formula & space group & system & theory & lowest ω$_{opt}$(Γ) (< 0 if imaginary) [1/cm] \\
\hline
Bi$_3$AlSe$_6$ & R3m, #160 & - & GFN1-xTB (tight binding) & 11.00 \\
monoclinic ZnNiNa$_2$O$_4$ & #10 & -2.4% strain applied along the [100] axis & PBEsol & 149.5 \\
Sr3BiBr3 & Pm-3m & - & WC & 36.62 \\
Sc2Zr2FeRuCo2 & I4mm & - & r²SCAN & 122.6 \\